According to r2SCAN, Ta3Sc4C7 (R-3m, #166) has a calculated bandgap of 0.00 eV.
At the DD-r²SCANH with spin-orbit coupling level, Al3TaN4 (P63mc) shows a calculated bandgap of 1.15 eV.
At the r²SCANh level, Ga2Ge2O7 (P21/c, #14) shows a calculated bandgap of 3.99 eV.
At the HSE06 with spin-orbit coupling level, Ag2BaSiTe4 (I222, #23) shows a calculated bandgap of 0.60 eV.
According to r2SCAN, ScNiIn (Pmma) has a calculated bandgap of 0.00 eV.
According to r2SCAN, Cu3AsSeS3 (Cm, #8) has a calculated bandgap of 0.00 eV.
According to r2SCAN, Hg7MoP13 (P-3, #147) has a calculated bandgap of 0.38 eV.
At the HSE06 level, zinc germanium nitride (ZnGeN2) (P-4m2, #115) shows a calculated bandgap of 2.50 eV. Experiment gives ZnGeN2 (Pna21) a band gap of 3.4 eV (vapor-liquid-solid grown, photoluminescence).
According to HSE06, Al2MgLi2S5 (P21, #4) has a calculated bandgap of 4.99 eV.
At the r²SCAN+rVV10 level, HfOSe (P213, #198) shows a calculated bandgap of 2.76 eV.
According to HSE06, Ga23Ge2As12P11 (P3m1, #156) (no spin) has a calculated bandgap of 0.31 eV.
According to r2SCAN, ZrPb2O4 (P42/mbc, #135) has a calculated bandgap of 2.75 eV.
At the HSE06 level, InSc3O6 (Pcca, #54) shows a calculated bandgap of 4.89 eV.
At the HSE06 level, AlInO3 (R3c, #161) shows a calculated bandgap of 4.12 eV.
At the HSEsol level, Lu2P3N7 (P-421m, #113) shows a calculated bandgap of 4.50 eV.
According to r²SCAN+rVV10, K7Sc15S18 (P-3) has a calculated bandgap of 0.00 eV.
According to HSE06, polonium dioxide (PoO2) (Pbca, #61) has a calculated bandgap of 3.49 eV.
According to HSE06, InSb3S6 (Cmc21, #36) has a calculated bandgap of 2.01 eV.
At the HSE06 level, Al18Zn5O32 (R3m, #160) shows a calculated bandgap of 5.12 eV.
According to HSE06+D3, phosphorus trioxide (P2O3) (P21, #4) has a calculated bandgap of 1.85 eV.
According to HSE06, BeMgSi2P4 (P21, #4) has a calculated bandgap of 2.07 eV.
At the r²SCANh level, Ti2Nb11B11O48 (C2) shows a calculated bandgap of 3.97 eV.
According to HSEsol, Cd26NaSe26At (R3m, #160) has a calculated bandgap of 1.41 eV.
According to HSE06, ThCu2Cs2S4 (Pnnm, #58) has a calculated bandgap of 2.76 eV.